At the RPBE on rescaled r²SCAN geometries level, a single O atom inserted into amorphous Ta₇₅Si₂₅ (single supercell, highest TS on the easiest percolation path, d(Ta) = 1.95, 2.00, 2.07 Å, w/o ZPE) (remark: not checked against measurements; the glass itself settled at a site, which makes this unsure; for H in metallic glasses such barriers are mostly above the measured ones; a learned potential made the glass) shows an activation energy of diffusion of 1.79 eV.
At the DFT (r2SCAN) level, a single F atom inserted into amorphous MoN (in one cell, at the highest saddle of the easiest endless path, with nearby atoms Mo 2.07, Mo 2.13, N 2.26, N 2.30, N 2.35, Mo 2.40, Mo 2.56 Å away, without zero-point energy) (remark: not checked against measurements; a most stable site has a host atom moved to another place, and a lower one may have been missed; for H in metallic glasses such barriers are mostly above the measured ones; a learned potential made the glass) shows an activation energy of diffusion of 2.18 eV.
According to DFT (r2SCAN), a single N atom inserted into amorphous Ti₃₇Al₂₇C₃₆ (mean of the supercells, without zero-point correction) (remark: not checked against measurements; the glass itself settled at a site, which makes this unsure; for H in metallic glasses such barriers are mostly above the measured ones; a learned potential made the glass) has an activation energy of diffusion of 1.71 eV.
At the RPBE on rescaled r²SCAN geometries level, a single N atom inserted into amorphous MoN (mean of the supercells, without zero-point correction) (remark: not checked against measurements; the glass itself settled at a saddle, which makes this unsure; a most stable site has a host atom moved to another place, and a lower one may have been missed; one hop may have a higher saddle; the chain of hops may not join up in DFT; leaves out a cell with no converged saddle; exchange with the host's own atoms wasn't searched, and may be easier; for H in metallic glasses such barriers are mostly above the measured ones; a learned potential made the glass) shows an activation energy of diffusion of 2.30 eV.
At the RPBE on rescaled r²SCAN geometries level, a single O atom inserted into amorphous Ta₂N (single supercell, highest TS on the easiest percolation path, d(Ta) = 1.98, 1.99, 2.20 Å, w/o ZPE) (remark: not checked against measurements; the glass itself settled at a site, which makes this unsure; for H in metallic glasses such barriers are mostly above the measured ones; a learned potential made the glass) shows an activation energy of diffusion of 1.70 eV.
According to RPBE on rescaled r²SCAN geometries, a single O atom inserted into amorphous Ta₄N₅ (in one cell, at the highest saddle of the easiest endless path, with nearby atoms Ta 1.96, Ta 2.05, Ta 2.11, N 2.15 Å away, without zero-point energy) (remark: not checked against measurements; a most stable site has a host atom moved to another place, and a lower one may have been missed; for H in metallic glasses such barriers are mostly above the measured ones; a learned potential made the glass) has an activation energy of diffusion of 3.06 eV.
At the DFT (r2SCAN) level, an extra N atom in amorphous W2N (mean over cells, without zero-point energy) (remark: not checked against measurements; the glass itself settled at a site, which makes this unsure; the glass itself settled at a saddle, which makes this unsure; leaves out a cell with no converged saddle; exchange with the host's own atoms wasn't searched, and may be easier; for H in metallic glasses such barriers are mostly above the measured ones; a learned potential made the glass) shows an activation energy of diffusion of 2.60 eV.
At the DFT (r2SCAN) level, a single O atom inserted into amorphous TaC (single supercell, highest TS on the easiest percolation path, d(Ta) = 1.95, 1.96, 1.99 Å, w/o ZPE) (remark: not checked against measurements; the glass itself settled at a site, which makes this unsure; a most stable site has a host atom moved to another place, and a lower one may have been missed; for H in metallic glasses such barriers are mostly above the measured ones; a learned potential made the glass) shows an activation energy of diffusion of 3.54 eV.